DFT results

| Compound | Space group | Case | Functional | Workfunction [eV] |
|---|---|---|---|---|
| L10 AuAg | P4/mmm | (110) surface, 8.2 Å film | PW91 | 4.4 |
| IrRhO4(010) surface | Cmmm | film thickness 9.5 Å | GGA-PBE | 6.1 |